Computed values

1. cubic Cu6O8Zn (No. 225), -1.5% uniaxial strain along [111]: SevenNet-l3i5 (machine-learned potential) V/N 12.6 Å3/atom
2. monoclinic In4Ni3PdSr4 (No. 6), -1% biaxial strain in the (010) plane: PBEsol V/N 22.7 Å3/atom
3. rhombohedral Ca4Se3 (No. 166), +1.5% biaxial strain in the (11-20) plane: r2SCAN density of states within about 0.2 eV of the Fermi energy 0.143 states/eV per atom, strain energy 3.221 meV/atom, average of the two in-plane principal stresses (tension taken as positive) 1.234 GPa
4. Zn2Ta3O8 (C2/m): MACE-MPA-0 (machine-learned potential) lowest optical phonon frequency at Γ (imaginary shown as negative) 54.29 1/cm
5. hcp Mn (No. 194), at 10 GPa, started as hcp: LDA density of states within about 0.2 eV of the Fermi energy 1.206 states/eV per atom, relative enthalpy ΔH vs. the P63/mmc polymorph -18.20 meV/atom
6. Sc2VAsO8 (Amm2): evGW0@r2SCAN computed min. direct gap 6.387 eV, median optical transition energy E_med 11.08 eV
7. tetragonal AgHfMgZr (No. 99): revTPSS density of states within about 0.2 eV of the Fermi energy 0.468 states/eV per atom, average v_F 4.465 10⁵ m/s
8. cubic HfSTe (No. 216): PBEsol0 computed bandgap energy 0.79 eV